Calculated properties

| Crystal | Case | Theory | Remark | Fermi level above the 4H-SiC VBM at which charge states 0 and -2 have equal formation energy [eV] |
|---|---|---|---|---|
| C at an interstitial site near the interface of nitrided SiO₂ on 4H-SiC(112̄0) | 4H-SiC side of interface 2, 0.9 Å deep, C_1Si_2 in the +2 state, Si_4 in the -2 state | r2SCAN | one site in one model; the defect moves or rebonds away from this site; not converged with the cell's size; the same calculation in HSE06 missed its lab check | 1.78 |